First-principles data

## GdYO2 (R-3m)
DFT (r2SCAN) results
bare plasma frequency ωpl: 2.39 eV
√⟨v_F²⟩: 4.24 ×10⁵ m/s
electrical resistivity times electron MFP: 40.0 ×10⁻¹⁶ Ω m²
ħω_p,min: 0.58 eV
Drude plasma energy (maximum over directions): 2.90 eV
ρ0λ along the best axis: 27.3 ×10⁻¹⁶ Ω m²